DFT results

crystal & symmetry & case & functional & remark & result \\
\hline
Sn$_{3}$CdSe$_{4}$ & No. 123 & (110)-oriented surface, 5.9 Å thick & DFT-PBEsol & - & γ$_{surf}$ 0.19 J m-2 \\
Mg$_{4}$Ca$_{3}$ & No. 176 & (0001)-oriented surface, 13.6 Å thick & rMS-RPBEl & - & DOS near E$_{F}$ (about ±0.2 eV) 0.777 states/eV per atom \\
NiCaSi$_{2}$ & No. 15 & lead substituting for silicon (Pb$_{Si}$) (4-fold site), 1 of 16 replaced & vdW-DF2 & - & DOS near E$_{F}$ (about ±0.4 eV) 0.429 states/eV per atom \\
Mo$_{2}$W$_{3}$S$_{7}$Se$_{3}$ & No. 8 & - & HSE06+D3(BJ) & doubtful & CBM effective mass 0.59 m0 \\
AlNi$_{5}$Se$_{2}$ & No. 139 & free-standing 2D crystal, number of layers: 2 & r2SCAN+D3(BJ) & - & ⟨d$_{NN}$⟩ 2.351 angstrom; z$_{max}$ − z$_{min}$ of the atomic positions 15.60 angstrom; mean interlayer spacing ⟨d⟩ 9.101 angstrom \\
TaCu$_{2}$LiSe$_{4}$ & No. 111 & tungsten substituting for tantalum (W$_{Ta}$), 1 of 4 replaced & SCAN & - & total spin moment per cell 1 μB; maximum site-projected spin moment 0.628 μB \\
NiCo$_{2}$Nb & No. 166 & (0001)-oriented surface, 18.5 Å thick & DFT-PBEsol & - & magnetization M 0.23 μB/atom \\
Cu$_{4}$Ag$_{2}$Ni & No. 160 & (11$\bar{2}$0)-oriented surface, 4.0 Å thick & r2SCAN+rVV10 & - & E$_{vac}$ − E$_{F}$ 4.40 eV \\